Simulation summary

Au₂Co₇Sn₃ in P3m1, No. 156 was studied in DFT (PBEsol), where its density equals 11.41 g/cm³, its mean distance to the nearest neighbour equals 2.514 Å and its lattice constant a equals 4.162 Å.

W₃P in I-42m, No. 121 was studied in r2SCAN meta-GGA, where its density equals 16.59 g/cm³, its mean distance to the nearest neighbour equals 2.463 Å, its lattice constant a equals 9.833 Å, its lattice constant c equals 4.825 Å and its mean distance from the W site to its first shell of neighbours equals 2.856 Å. As measured, W3P (I-42m) has a = 9.858, c = 4.8 Å (α-V3S type).

ordered Sn₀.₁₂₅Si₀.₈₇₅ in P-43m, No. 215 (+1% biaxial strain in the (001) plane) was studied in DFT (PBE), where its density equals 2.927 g/cm³, its mean distance to the nearest neighbour equals 2.422 Å, its shortest distance from Sn to its first shell of neighbours equals 2.556 Å, its longest distance from Sn to its first shell of neighbours equals 2.556 Å and its strain normal to the (001) plane equals -0.771 %.

Ca2TaO4 in Cmce was studied in r2SCAN meta-GGA, where its density equals 5.791 g/cm³, its mean distance to the nearest neighbour equals 2.091 Å, its lattice constant a equals 12.53 Å, its lattice constant b equals 5.449 Å, its lattice constant c equals 5.460 Å and its mean distance from the Ta site to its 6 nearest neighbours equals 2.018 Å.

Zr₂CN in R-3m, No. 166 was studied in DFT-LDA, where its density equals 7.146 g/cm³, its mean distance to the nearest neighbour equals 2.294 Å, its lattice constant a equals 3.248 Å, its lattice constant c equals 15.90 Å and its mean distance from the Zr site to its 6 nearest neighbours equals 2.296 Å.

ScCu2AlO4 in P-3m1 was studied in DFT (PBE), where its density equals 4.687 g/cm³, its mean distance to the nearest neighbour equals 1.900 Å, its lattice constant a equals 3.063 Å, its lattice constant c equals 11.47 Å and its mean distance from the Al site to its 6 nearest neighbours equals 1.994 Å.

AuNi₃Sn₄ in C2/m, No. 12 was studied in DFT (PBE), where its density equals 9.296 g/cm³, its mean distance to the nearest neighbour equals 2.593 Å, its lattice constant a equals 12.56 Å, its lattice constant b equals 4.099 Å, its lattice constant c equals 7.100 Å and its β of the conventional cell equals 124.1 °.

Within DFT (PBEsol), ordered In₀.₈Al₀.₂As in R3m, No. 160 is found to have a density of 5.269 g/cm³, a mean distance to the nearest neighbour of 2.579 Å, a lattice constant a of 4.249 Å, a lattice constant c of 52.05 Å and a mean distance from the As site to its 4 nearest neighbours of 2.603 Å.